Simulation summary

- Si3C (space group P-6m2, no. 187), P_C, 1 in 8: r²SCAN lattice constant a 3.503 Å, cell parameter along the c axis 11.88 Å, average distance from the dopant site to its nearest neighbor 1.873 Å, ΔV_atom/V_atom 3.889 %
- scheelite-type YVO4, neutral vanadium on the Y site, 24-atom cell, from the pure elements: optB86b-vdW (remark: doubtful: it includes the strain energy of another functional's geometry) energy of formation 6.06 eV
- Ba2Si (space group Pnma), (010) surface, 7.9 Å film: WC ionization potential 0.95 eV
- Ba8Au5Ag (space group I-4, no. 82): GGA-PBEsol density of electronic states g(E) within roughly 0.4 eV on either side of the Fermi level 0.789 states/eV per atom
- BaCaAs2 (space group P-6m2), (11-20) surface, 11.8 Å film: r²SCAN surface energy γ 0.81 J/m2
- Pb4CdS3Se2 (space group I4mm, no. 107), (100)-oriented surface, 8.4 Å film: r²SCAN surface energy γ 0.25 J/m2
- MnFeCu2Te4 (space group P-42m, no. 111): MACE-MPA-0 (machine-learned potential) (remark: not the ground state) θD from elastic constants 176.9 K
- La4SbSe2S (space group Imma, no. 74): r²SCAN density of electronic states g(E) within roughly 0.4 eV on either side of the Fermi level 0.508 states/eV per atom
- YZrBi (space group P4/nmm, no. 129), (100)-oriented surface, 8.6 Å film: GGA-PBEsol workfunction 3.68 eV
- Rb2MgCl2I2 (space group I4/mmm, no. 139), (100)-oriented surface, 12.7 Å film: GGA-PBEsol conduction band minimum below the vacuum level 2.17 eV
- NaSrTa2O6 (space group Cmmm), neutral O interstitial, 30-atom cell, from the pure elements: vdW-DF2 (remark: doubtful: it includes the strain energy of another functional's geometry) energy of formation -1.65 eV
- AlB2-type TaB2 (space group P6/mmm), Nb substituting for Ta, 1 in 8: LDA (remark: doubtful: it includes the strain energy of another functional's geometry) substitution energy E_sub -0.28 eV